Simulation summary

## the gas-phase reaction [InI3]2 → 2 InI3
a collision-limit estimate on ωB97M-V//PBE0-D3(BJ) results
remark: not checked against measurements
log₁₀ of the upper-bound high-pressure-limit rate coefficient in s⁻¹ at 200 °C: 7.9
log₁₀ of the upper-bound high-pressure-limit rate coefficient in s⁻¹ at 300 °C: 9.8
log₁₀ of the upper-bound high-pressure-limit rate coefficient in s⁻¹ at 400 °C: 11.2